* CaBeAs2 in P21/m: r²SCAN bulk modulus 62 GPa
* CaP2N4 in Ama2, No. 40: r²SCAN bulk modulus 149 GPa
* SrB2O4 in C2/c, No. 15: r²SCAN bulk modulus 75 GPa
* NaAcTe2 in Fm-3m, No. 225: r2SCAN+rVV10 bulk modulus 44 GPa